Calculated properties

| Compound | Symmetry | System | Theory | Calculated direct band gap [eV] |
|---|---|---|---|---|
| tetragonal Cd$_{4}$AsSe$_{2}$I(1 0 0) surface | I$\bar{4}$2m, tetragonal | 6.2 Å thick | LDA | 1.631 |
| orthorhombic NaLi$_{2}$AsO$_{4}$(1 1 0) surface | Pmn2$_{1}$, orthorhombic | 8.4 Å thick | HISS | 6.643 |